Calculated properties

| compound | symmetry | case | functional | remark | result |
|---|---|---|---|---|---|
| uncovered (111) face of copper | - | band of the symmetric Cu-N stretch of NH bonded to C and two Cu (one mode per cell) at the reacting site after the step aniline → NHPh* + H* (aniline dissociates at a bond to H), cell area 0.9 nm² | r²SCAN+rVV10 | not checked against measurements; the product may have lower forms | IIR per cell (E ⊥ surface) 5.0 km/mol |
| gaseous TaCl4 | - | 10 Pa in 100 Pa N2 | unimolecular rate theory on ωB97M-V//PBE0-D3(BJ) | this method missed its lab check on main-group rates; spin-contaminated; a ground state's spin is unsure | common logarithm of the upper bound to the total one-step unimolecular thermal decomposition rate in s⁻¹ at 100 °C -42.0; common logarithm of the upper bound to the total one-step unimolecular thermal decomposition rate in s⁻¹ at 200 °C -29.7; common logarithm of the upper bound to the total one-step unimolecular thermal decomposition rate in s⁻¹ at 300 °C -21.8; common logarithm of the upper bound to the total one-step unimolecular thermal decomposition rate in s⁻¹ at 400 °C -16.3 |
| aqueous conversion of [Cu(H3SiO4)(H2O)5]⁺ (octahedral, doublet, ligand bound by 1 O, protonated at O ×3) to [Cu(H3SiO4)(H2O)3]⁺ (square planar, doublet, ligand bound by 1 O, protonated at O ×3) | - | balanced by liquid water; ligand, in any protonation state: silicate | PBE0-D3(BJ)/SMD//B3LYP-D4 with no outer waters | not checked against measurements | standard Gibbs energy difference (products − reactants) at 25 °C 0.1 kJ mol⁻¹ |
| a-InGaO (In:Ga = 1:2) | - | O atom (bonded to 2 In and 2 Ga; 2.55 Å from the defect) at an O vacancy holding one H (charge -1; as H on metal; the missing O was bonded to 2 In and 1 Ga; nearest metals Ga at 1.5 Å, In at 2.0 Å, In at 2.4 Å, Ga at 3.0 Å and Ga at 3.4 Å) | LAK on r²SCAN geometries | such values missed their lab check; a learned potential made the glass; metals trap two of the electrons, and in HSE06 such forms are almost never as stable as charge +1 | ¹⁷O QCC (C_Q) -2.38 MHz |
| Co | Fm-3m | Rh on Co's site | RPBE | this method missed its lab check | relaxation volume 4.2 Å³; biaxial strain coefficient of the formation energy, (111) plane, tensile strain positive -72 meV/%; dE_f/dε (uniaxial stress ∥ [100], tensile ε > 0) -13 meV/% |
| In2O3 (amorphous) | - | O atom (bonded to 3 In; 3.66 Å from the defect) at an O vacancy holding one H (charge +1; as H on metal; the missing O was bonded to 3 In; nearest metals In at 2.2 Å, In at 2.2 Å, In at 2.3 Å, In at 3.8 Å and In at 3.8 Å) | HSE06 on r²SCAN geometries | such values missed their lab check; a learned potential made the glass | ¹⁷O QCC (C_Q) 4.74 MHz |
| H transfer from N2H4* to hfac* to form Hhfac* and NH2NH* on the Ir(111) surface | - | Hhfac: hexafluoroacetylacetone (enol), hfac: hexafluoroacetylacetonate | harmonic transition-state theory on r²SCAN+rVV10//rev-vdW-DF2 | the same calculation in rev-vdW-DF2 missed its lab check on barriers | log10 of the reverse reaction rate per site in s⁻¹ at unit coverages and 300 °C 10.7 |
| iridium silicide (IrSi) | Pnma, orthorhombic | freestanding NW (wire axis ∥ [010], D = 0.47 nm), Ir2Si2 per period, 4 atoms in total | r2SCAN meta-GGA | - | proportion of bulk bonds up to 2.89 Å long missing from the unrelaxed as-cut structure 50 %; fraction of undercoordinated atoms in the ideal bulk-cut structure 100 % |
| electron-impact ion-pair formation from gas-phase SiF2 giving SiF⁺ and F⁻ | - | - | r²SCAN-D4//ωB97X-D3(BJ) | not checked against measurements | minimum energy thermochemically required for the reaction at 0 K 10.80 eV |
| a shorted capacitor of tetragonal (P4mm) BaTiO3 (001) between Au(001) electrodes | - | 17 cation planes thick, ending in TiO2, fcc Au strained to fit the film, abrupt single-domain model | RPBE on r²SCAN+rVV10 geometries | the same calculation in r2SCAN+rVV10 missed its lab check; sensitive to the k-mesh; carriers spilled into the film in r2SCAN+rVV10, so barriers and fields reflect a pinned band edge, not the interface; includes any change in the interface's bonding | ferroelectric modulation of the electron barrier height (polarisation away from minus towards the electrode) 0.16 eV |
| zinc-blende InSb | F-43m, cubic | Na-on-In substitution (NaIn), best-case growth conditions for incorporation, μ_Na = -0.89 eV and μ_In = -0.41 eV with the elemental standard states as zero | r²SCAN+rVV10 with HSE06 band edges | an unsure finite-size correction; not checked against measurements | formation energy at the VBM for charge state 0 2.23 eV; formation energy at the VBM for charge state -2 2.48 eV |
| a-SiO2 surface with OH coverage of 4.1 nm⁻² | - | etch step (*O)SiF3 + HCl(g) + NH3(g) → *OH + NH3(g) + SiClF3(g) (HCl breaking the last Si-O back bond, with NH3 as the proton's relay; once the site has reacted with 2 HF), Si center with bond distances of 1.56, 1.57 and 1.57 Å to F and 1.60 Å to O before reaction, 1.60 Å bond cleaved, 1.45 nm² simulation cell | r²SCAN+rVV10 | one patch of a glass that a learned potential made; one site of one small amorphous model; the saddle covers only a later part of the step; the surface is metastable, as it has a lower form | Si-Cl distance at the transition state (a bond that the reaction forms) 2.02 Å; N-H distance at the transition state (a bond that the reaction forms) 1.01 Å; O-H distance at the transition state (a bond that the reaction forms) 1.05 Å; scissile Cl–H bond length in the transition structure 4.39 Å; scissile N–H bond length in the transition structure 1.56 Å; scissile Si–O bond length in the transition structure 2.53 Å |